| Formula | Symmetry | Case | Method | Remark | Result | measured |
|---|---|---|---|---|---|---|
| orthorhombic CaPtSi$_3$ | Cmmm, No. 65 | - | TM | - | density of states within about 0.2 eV of the Fermi level 0.326 states/eV per atom | - |
| hexagonal Zr$_3$Co$_2$In$_3$ | P$\bar{6}$2m, No. 189 | - | TASK | - | density of states within about 0.2 eV of the Fermi level 0.469 states/eV per atom | - |
| orthorhombic CuCo$_5$ | Cmmm, No. 65 | - | GGA-PBEsol | - | density of states within about 0.2 eV of the Fermi level 1.032 states/eV per atom; spin polarisation near the Fermi level -68.35 %; shear modulus (Hill average) 103.6 GPa; Young's modulus (Hill average) 269.6 GPa; largest spin moment on one atom 1.690 μB; Poisson's ratio (Hill average) 0.301 | - |
| orthorhombic CsNaMgPb | Ama2, No. 40 | - | r²SCAN | - | density of states within about 0.2 eV of the Fermi level 0.290 states/eV per atom | - |
| trigonal K$_2$MgCoH$_6$ | P$\bar{3}$m1, No. 164 | - | HSE | - | density of states within about 0.2 eV of the Fermi level 0.242 states/eV per atom; shear modulus (Hill average) 15.30 GPa; Young's modulus (Hill average) 37.01 GPa; elastic constant C11 34.45 GPa; elastic constant C12 11.37 GPa; elastic constant C13 1.30 GPa | - |
| cubic NiFe | Pm$\bar{3}$m, No. 221 | - | HSE | - | density of states within about 0.2 eV of the Fermi level 0.702 states/eV per atom; spin polarisation near the Fermi level -65.23 %; largest spin moment on one atom 3.486 μB | Fe0.5Ni0.5 (alloy, Fm-3m): ordered moment = 2.6 μB (for Fe, neutron diffraction and magnetometry) |
| trigonal MnFe | P$\bar{3}$m1, No. 164 | - | HSE | - | density of states within about 0.2 eV of the Fermi level 0.652 states/eV per atom | - |
| TiAl3-type Pd$_3$In | I4/mmm, No. 139 | +3% uniaxial strain along [100] | GGA-PBEsol | - | density of states within about 0.2 eV of the Fermi level 0.398 states/eV per atom; mean Fermi velocity 6.443 10⁵ m/s; energy relative to the unstrained cell 4.225 meV/atom; uniaxial stress, positive in tension 3.013 GPa | - |
| L12 TiPd3 | Pm-3m | -2.4% biaxial strain in the (111) plane | HSE | doubtful: the average over energy may be far from the value at the Fermi level itself, and can even change the other way | density of states within about 0.2 eV of the Fermi level 0.280 states/eV per atom; mean Fermi velocity 3.323 10⁵ m/s | - |
| orthorhombic La$_6$GeBi$_2$ | Amm2, No. 38 | - | DFT-LDA | - | density of states within about 0.2 eV of the Fermi level 1.072 states/eV per atom | - |
| Ti2VNi3 | R-3m | - | DFT-LDA | - | density of states within about 0.2 eV of the Fermi level 1.315 states/eV per atom | - |
| rhombohedral IrCu$_3$Al$_3$ | R3m, No. 160 | - | GGA-PBEsol | - | density of states within about 0.2 eV of the Fermi level 0.384 states/eV per atom | - |
| tetragonal LaAu$_6$Si$_2$ | P4/mmm, No. 123 | -1.6% biaxial strain in the (001) plane | r2SCAN+rVV10 | - | density of states within about 0.2 eV of the Fermi level 0.338 states/eV per atom; mean in-plane stress, positive in tension -0.493 GPa | - |
| U2Ta | P6/mmm | - | GGA-PBEsol | - | density of states within about 0.2 eV of the Fermi level 1.483 states/eV per atom; mean Fermi velocity 2.184 10⁵ m/s; shear modulus (Hill average) 130.1 GPa; Young's modulus (Hill average) 311.5 GPa; elastic constant C11 347.6 GPa; elastic constant C12 104.0 GPa | - |
| hexagonal Nb$_2$Cr$_3$N$_5$ | P$\bar{6}$m2, No. 187 | - | GGA-PBEsol | - | density of states within about 0.2 eV of the Fermi level 0.670 states/eV per atom | - |
| rhombohedral WMoSi$_3$C$_5$ | R3m, No. 160 | -3% biaxial strain in the (0001) plane | vdW-DF-cx | - | density of states within about 0.2 eV of the Fermi level 0.374 states/eV per atom | - |
| hexagonal Ni$_6$In$_2$SnSb | P$\bar{6}$m2, No. 187 | - | BLYP | - | density of states within about 0.2 eV of the Fermi level 0.592 states/eV per atom | - |
| tetragonal Sc$_3$CoPt$_2$ | P4/mmm, No. 123 | at 8 GPa | r2SCAN-L | - | density of states within about 0.2 eV of the Fermi level 0.471 states/eV per atom; spin polarisation near the Fermi level 9.63 % | - |
| trigonal Ti$_3$VPt$_2$Si$_3$ | P3m1, No. 156 | - | GGA-PBEsol | doubtful: the average over energy may be far from the value at the Fermi level itself, and can even change the other way | density of states within about 0.2 eV of the Fermi level 0.714 states/eV per atom | - |
| tetragonal Co$_4$AuSn$_5$ | P4/mmm, No. 123 | - | WC | - | density of states within about 0.2 eV of the Fermi level 0.778 states/eV per atom; spin polarisation near the Fermi level -36.51 %; largest spin moment on one atom 0.658 μB | - |
| rhombohedral PdNi$_3$GeSi$_3$ | R3, No. 146 | +2% uniaxial strain along [11-20] | r²SCAN | - | density of states within about 0.2 eV of the Fermi level 0.326 states/eV per atom; energy relative to the unstrained cell 1.439 meV/atom; uniaxial stress, positive in tension 1.757 GPa | - |
| monoclinic Pb$_2$Cd$_2$STe$_3$ | C2/m, No. 12 | - | DFT-LDA | - | density of states within about 0.2 eV of the Fermi level 0.091 states/eV per atom | - |
| orthorhombic Sc$_3$Pt$_2$Ga | Immm, No. 71 | +1% biaxial strain in the (010) plane, other dimensions held | SCAN+rVV10 | - | density of states within about 0.2 eV of the Fermi level 0.522 states/eV per atom | - |
| MgLa2CoCu | P4/mmm | on the lattice of MgLa2CoAg | SCAN | - | density of states within about 0.2 eV of the Fermi level 0.616 states/eV per atom; largest spin moment on one atom 0.000 μB | - |
| monoclinic Y$_2$TaMoCSi$_2$ | Cm, No. 8 | on the lattice of Y2CrMoCSi2 | DFT-LDA | - | density of states within about 0.2 eV of the Fermi level 0.443 states/eV per atom | - |
| tetragonal MgPd$_5$Hg$_2$ | I4/mmm, No. 139 | - | GAM | doubtful: it relaxed to a cell whose proportions differ from the given one's by over 8% | density of states within about 0.2 eV of the Fermi level 0.293 states/eV per atom | - |
| tetragonal CoPd$_4$Ni$_2$Cu | P4mm, No. 99 | - | DFT-LDA | - | density of states within about 0.2 eV of the Fermi level 1.285 states/eV per atom; spin polarisation near the Fermi level -64.75 %; largest spin moment on one atom 1.864 μB | - |
| orthorhombic BaNiPb$_2$ | Cmcm, No. 63 | - | HSE03 | - | density of states within about 0.2 eV of the Fermi level 0.547 states/eV per atom | - |
| AuAsSe | P21/m | at 1.5 GPa | WC | doubtful | density of states within about 0.2 eV of the Fermi level 0.428 states/eV per atom | - |
| Ta3Pt4 | I4/mmm | - | r²SCAN | - | density of states within about 0.2 eV of the Fermi level 0.449 states/eV per atom | - |
| Ti5NbC2As2 | Amm2 | - | vdW-DF2 | - | density of states within about 0.2 eV of the Fermi level 0.450 states/eV per atom | - |
| orthorhombic CaYAg$_2$Ga$_4$ | Amm2, No. 38 | -4.5% uniaxial strain along [100], other dimensions held | GGA-PBEsol | - | density of states within about 0.2 eV of the Fermi level 0.279 states/eV per atom; energy relative to the unstrained cell 17.55 meV/atom; uniaxial stress, positive in tension -6.643 GPa | - |